Co2AgSe4 (C2/m) by r²SCAN+rVV10 => surface energy weighted by Wulff facet area fractions 0.78 J/m², proportion of the equilibrium particle surface occupied by the dominant facet type 24 %, equilibrium crystal shape (ECS) flatness 1.11, elongation of the equilibrium crystal shape 1.08, sphericity (Wulff construction) 0.92, 5 nm particle formation energy -0.160 eV per atom
Fe12NaAs6 (P-31m) by r²SCAN => surface energy weighted by Wulff facet area fractions 0.86 J/m², proportion of the equilibrium particle surface occupied by the dominant facet type 58 %, equilibrium crystal shape (ECS) flatness 1, elongation of the equilibrium crystal shape 1.44, sphericity (Wulff construction) 0.89, 5 nm particle formation energy 0.009 eV per atom
brannerite-type zinc metavanadate by r²SCAN => surface energy weighted by Wulff facet area fractions 0.60 J/m², proportion of the equilibrium particle surface occupied by the dominant facet type 31 %, equilibrium crystal shape (ECS) flatness 1.15, elongation of the equilibrium crystal shape 1.17, sphericity (Wulff construction) 0.88, 5 nm particle formation energy -2.273 eV per atom
LaPd5Si (P4/mmm) by r²SCAN => surface energy weighted by Wulff facet area fractions 1.37 J/m², proportion of the equilibrium particle surface occupied by the dominant facet type 37 %, equilibrium crystal shape (ECS) flatness 1.01, elongation of the equilibrium crystal shape 1, sphericity (Wulff construction) 0.96, 5 nm particle formation energy -0.568 eV per atom
SnHgCu2Te4 (Pnma) by r²SCAN+rVV10 => surface energy weighted by Wulff facet area fractions 0.32 J/m², proportion of the equilibrium particle surface occupied by the dominant facet type 34 %, equilibrium crystal shape (ECS) flatness 1.54, elongation of the equilibrium crystal shape 1.05, 5 nm particle formation energy -0.039 eV per atom
Sr3V2O8 (strontium orthovanadate) (R-3) by r²SCAN => surface energy weighted by Wulff facet area fractions 0.74 J/m², proportion of the equilibrium particle surface occupied by the dominant facet type 41 %, equilibrium crystal shape (ECS) flatness 1.06, elongation of the equilibrium crystal shape 1, sphericity (Wulff construction) 0.95, 5 nm particle formation energy -3.044 eV per atom
InY3As2Te2 (P63/mmc) by r²SCAN => surface energy weighted by Wulff facet area fractions 0.31 J/m², proportion of the equilibrium particle surface occupied by the dominant facet type 71 %, equilibrium crystal shape (ECS) flatness 5.17, elongation of the equilibrium crystal shape 1, 5 nm particle formation energy -1.360 eV per atom
Cs2HgSnS4 (P2/c) by r²SCAN+rVV10 => surface energy weighted by Wulff facet area fractions 0.24 J/m², proportion of the equilibrium particle surface occupied by the dominant facet type 45 %, equilibrium crystal shape (ECS) flatness 1.14, elongation of the equilibrium crystal shape 2.56, sphericity (Wulff construction) 0.82, 5 nm particle formation energy -0.821 eV per atom
LiAl4Sb4Br (Pmn21) by r²SCAN+rVV10 => surface energy weighted by Wulff facet area fractions 0.42 J/m², proportion of the equilibrium particle surface occupied by the dominant facet type 57 %, equilibrium crystal shape (ECS) flatness 2.99
Ti6Al2Sn2N3 (R-3m) by r²SCAN => surface energy weighted by Wulff facet area fractions 0.54 J/m², proportion of the equilibrium particle surface occupied by the dominant facet type 71 %, equilibrium crystal shape (ECS) flatness 4.62, elongation of the equilibrium crystal shape 1, 5 nm particle formation energy -0.999 eV per atom
NbBiRbCs4O3 (Cmc21) by r²SCAN+rVV10 => surface energy weighted by Wulff facet area fractions 0.21 J/m², proportion of the equilibrium particle surface occupied by the dominant facet type 42 %, equilibrium crystal shape (ECS) flatness 1.03, elongation of the equilibrium crystal shape 1.39, sphericity (Wulff construction) 0.91, 5 nm particle formation energy -1.499 eV per atom
Rb4SeS3 (P31m) by r²SCAN+rVV10 (remark: with most of the surface rearranged) => surface energy weighted by Wulff facet area fractions 0.31 J/m², equilibrium crystal shape (ECS) flatness 1
Hf2LaN3 (Immm) by PBEsol => surface energy weighted by Wulff facet area fractions 1.63 J/m², proportion of the equilibrium particle surface occupied by the dominant facet type 24 %, equilibrium crystal shape (ECS) flatness 1.17, elongation of the equilibrium crystal shape 1.03, sphericity (Wulff construction) 0.91, 5 nm particle formation energy -1.538 eV per atom
Ta68CsS8 (P4/mmm) by r²SCAN => surface energy weighted by Wulff facet area fractions 0.38 J/m², proportion of the equilibrium particle surface occupied by the dominant facet type 88 %, equilibrium crystal shape (ECS) flatness 13.57, elongation of the equilibrium crystal shape 1, sphericity (Wulff construction) 0.37
SnZnCs2Se4 (P42/mcm) by r²SCAN+rVV10 (remark: with most of the surface rearranged) => surface energy weighted by Wulff facet area fractions 0.26 J/m², proportion of the equilibrium particle surface occupied by the dominant facet type 75 %, equilibrium crystal shape (ECS) flatness 1, elongation of the equilibrium crystal shape 1.96, sphericity (Wulff construction) 0.81, 5 nm particle formation energy -0.927 eV per atom
La2C3 (lanthanum sesquicarbide) (I-43d) by r²SCAN => surface energy weighted by Wulff facet area fractions 0.84 J/m², equilibrium crystal shape (ECS) flatness 1, elongation of the equilibrium crystal shape 1, sphericity (Wulff construction) 0.97, 5 nm particle formation energy -0.188 eV per atom